{"compound": "amorphous-phase InGaZnO₄", "system": "H atom (of a hydroxyl; nearest O at 0.978 and 1.81 Å; its O has Zn at 2.00 Å (which has 4 O), Zn at 2.03 Å (4 O), Zn at 2.04 Å (4 O)) at interstitial H (charge +1; as a hydroxyl; nearest metals Zn at 2.3 Å, Zn at 2.6 Å, Zn at 2.6 Å, Zn at 2.7 Å and Ga at 2.8 Å)", "method": "LAK on r2SCAN geometries", "remark": "such values missed their lab check, which had only other elements; a learned potential made the glass", "C_Q (e²qQ/h) of ²H [MHz]": 0.251, "asymmetry parameter η of the electric field gradient tensor": 0.04}